First-principles data

La₄CuAu₂As₈ [C2] / r2SCAN / net moment 0.0 μB/atom
Ba₂YFeO₅ [P2₁/c] / r2SCAN+U / net moment 0.0 μB/atom
Rb3Li2GaMo4O16 [I-42d] / r2SCAN+U / net moment 0.0 μB/atom
K₂Ni₂Ti₂O₇ [P3̄1m] / r2SCAN+U / net moment 0.0 μB/atom